Calculated properties

According to r²SCAN, an isolated Mg impurity in Hf3SiC (space group Cmcm) has a solution energy of Mg on the Hf site of 1.59 eV, an enthalpy of solution of Mg substituting for Hf at the solubility limit of 1.59 eV and a misfit volume of substitutional magnesium on the hafnium sublattice of 0.0 Å3.